With HSE06 ΔSCF on r2SCAN+rVV10 geometries, we obtain for an N atom (in C6H19GaN3; bonded to 2 C and Ga; accepting an H bond from O) of reacted Ga(NMe2)3 (turned into C6H19GaN3 (with H from the slab, on O)) on SiO<sub>2</sub>(101) (α-cristobalite, single SiOH: 4.9 nm⁻²) (coverage = 0.61/nm2) (remark: its lab check passed, but had no case like this; other products may be lower) a BE(N 1s) relative to E<sub>vac</sub> of the surface prior to adsorption (single-line experimental calibration) of 404.40 eV. With RPBE//rev-vdW-DF2, we obtain for the surface reaction CH<sub>2</sub>CHCHC_ads → CHCHCHC_ads + H_ads on CoSi(100), Co/Si termination a forward activation barrier from the adsorbed reactant of 0.36 eV. With LAK + Boltzmann transport with a constant relaxation time, we obtain for orthorhombic Mo<sub>3</sub>NiB<sub>3</sub> in Cmcm (r2SCAN-relaxed structure, a < b < c) (remark: the same calculation in r2SCAN missed its lab check on Hall coefficients for a constant mean free path) an ordinary Hall coefficient for B ∥ a and ω<sub>cτ</sub> ≪ 1 at 295 K (R<sub>H</sub> < 0 for electrons) of -3.13 ×10⁻¹⁰ m³/C, an ordinary R<sub>H</sub> (B ∥ b, B → 0, 295 K) of -2.03 ×10⁻¹⁰ m³/C, an ordinary Hall coefficient R<sub>0</sub> in the low-field limit (T = 295 K, H ∥ c, negative for electrons) of -4.59 ×10⁻¹⁰ m³/C and a directional mean of the ordinary Hall coefficient for ω<sub>cτ</sub> ≪ 1 at 295 K (R<sub>H</sub> < 0 for electrons) of -3.25 ×10⁻¹⁰ m³/C. With rev-vdW-DF2, we obtain for an adlayer of CHC on Si-terminated Mo3Si(110) (1.35 nm² cell) (remark: the surface itself rearranges; at best metastable in rev-vdW-DF2; a forced packing, past saturation) a work function at a coverage of 12.6 per nm² of 3.51 eV, a mean Bader partial charge summed over each adsorbate, at 12.6 adsorbates per square nanometer of -1.50 e, a work function at a coverage of 13.3 per nm² of 3.23 eV and a mean Bader partial charge summed over each adsorbate, at 13.3 adsorbates per square nanometer of -0.97 e.